Computed values

optB88-vdW//rev-vdW-DF2 gives Al(CH3)3 adsorbed on a (111) rhodium surface already carrying 1.3 acetylacetonate groups per square nanometer (1.57 nm² cell, acac: acetylacetonate) (remark: the same calculation in rev-vdW-DF2 missed its lab check on clean surfaces) an adsorption energy E_ads (negative = bound) of -2.14 eV. harmonic transition-state theory on RPBE//rev-vdW-DF2 predicts that the reaction (CH3)3CNH2* → CH3C(CH2)(CH3)NH2* + H* on Mo(110) precovered with 10.7 NH per nm² (1.12 nm² cell) (remark: may be too fast, as any rise to the separated fragments isn't counted; the reactant is unbound in this method, so this means little) has a log10 k_fwd (s⁻¹) at 200 °C of -4.8, a log10 k_fwd (s⁻¹) at 300 °C of -1.9 and a log10 k_fwd (s⁻¹) at 400 °C of 0.1. RPBE//r2SCAN+rVV10 predicts that the reaction O(surface) + 2 HF(g) → 2 F(surface) + H2O(g) on surface obtained from bare rutile GeO2(110) by removing 2.8 O per nm² and incorporating 2 F for every O lost (A = 1.07 nm² per surface cell) (remark: not checked against measurements; sensitive to the slab's thickness) has an avg. reaction energy, zero to current coverage of -0.93 eV and a mean differential reaction energy over the coverage step from 1.9 per nm² to this coverage of -0.79 eV. LAK ΔSCF on r2SCAN geometries gives an O atom (neighbours Ga at 1.79 Å (which has 4 O), Ga at 1.83 Å (4 O), Zn at 2.12 Å (5 O)) in amorphous Ga-Zn-O with Ga:Zn = 1:5 (melt-quench model no. 5, without defects) (remark: not checked against measurements; a learned potential made the glass) an O 1s core-level binding energy shift relative to the O average in the defect-free film of 0.35 eV. ωB97X-D3(BJ) gives the transition state of the gas-phase ligand metathesis of WBr5 with TiCl4 yielding WBr4Cl and TiBrCl3 (doublet surface, 2-step mechanism, step 2) an interatomic distance R(W-Br) for the bond cleaved during the reaction of 2.64 Å, a Mayer bond order (MBO) of the W–Br bond cleaved during the reaction of 0.54, an interatomic distance R(Ti-Cl) for the bond cleaved during the reaction of 3.54 Å, a Mayer bond order (MBO) of the Ti–Cl bond cleaved during the reaction of 0.03, a distance between the W and Cl atoms that become bonded in the reaction of 2.27 Å and a bond order (Mayer) of the W–Cl bond formed on going from reactants to products of 1.16. r2SCAN on r2SCAN+rVV10 geometries predicts that a C atom (in C9H24N3Zr; bonded to 3 H and C; one of 3 alike) of the adsorbed product of the step O-H* + Zr(NEtMe)4 → O-Zr(NEtMe)3* + HNEtMe on Ta2O5 (amorphous, 4.7 surface OH per nm²) (adsorbate coverage of 0.79 per nm²) (remark: one small patch, and a learned potential made the glass; the surface is metastable, as it has a lower form; the product may have lower forms) has a net Bader charge of the carbon atom in the ground state of -0.04 e, a q_Bader(C) with the core hole (hole charge included) of -1.14 e, an increase in the adsorbate's Bader electron population with the core hole (an overestimate of the charge transfer) of 0.07 and an initial-state ΔBE(C 1s) range across like atoms (max − min) of 0.39 eV. binary-encounter-Bethe (BEB) theory on G0W0 levels//ωB97X-D3(BJ) predicts that gaseous Rh(NO) (name: nitrosylrhodium) (remark: not checked against measurements) has a total ionisation cross section σ_ion for 8 eV electrons of 0.00686 Å², a total ionisation cross section σ_ion for 10 eV electrons of 0.891 Å², a total ionisation cross section σ_ion for 12 eV electrons of 2.03 Å², a total ionisation cross section σ_ion for 15 eV electrons of 3.50 Å², a total ionisation cross section σ_ion for 20 eV electrons of 5.58 Å² and a total ionisation cross section σ_ion for 30 eV electrons of 8.37 Å². r2SCAN + T-matrix and Boltzmann transport predicts that S at the O position (SO) in β-Ga2O3 (C2/m) (threefold O site, two Ga_oct neighbors, charge +2, off-center S, free-carrier scattering neglected, 1e20 cm⁻³ defects) (remark: this method missed its lab check on dopants that give free carriers; the defect's scattering is probably a little low) has an avg. phonon-defect relaxation rate 1/τ_def (f = 1.5 THz) of 4.6 ns⁻¹, an avg. phonon-defect relaxation rate 1/τ_def (f = 2 THz) of 20 ns⁻¹, an avg. phonon-defect relaxation rate 1/τ_def (f = 3 THz) of 88 ns⁻¹, an avg. phonon-defect relaxation rate 1/τ_def (f = 4 THz) of 110 ns⁻¹ and an avg. phonon-defect relaxation rate 1/τ_def (f = 6 THz) of 130 ns⁻¹.